DFT results

Calculations on polar orthorhombic (Pca21) ZrO2 with La on 3.12% of the cation sites, Gd on 3.12% of the cation sites and compensating vacancies on 1.56% of the O sites (stress-free, one quasi-random Zr30LaGdO63 cell, uniform polarization reversal with oxygen crossing the cation planes, through Pbcm) with r²SCAN+rVV10 yield a mean anion shift relative to the cation sublattice of 0.701 Å and an effective charge per anion over the polarization reversal path of -2.02 e.
With r²SCAN+rVV10 on rescaled r²SCAN geometries, we obtain for the H interstitial in hexagonal Ti₂AlC (space group P6₃/mmc, hexagonal) (another low-energy site, H with 3 Al and 2 Ti neighbors, 1.76 Å from the nearest ideal Al lattice position) (remark: not checked against measurements) a relative energy E_rel with respect to the site most favoured by r2SCAN (H with 1 Al and 3 Ti neighbours, no zero-point correction) of 0.22 eV.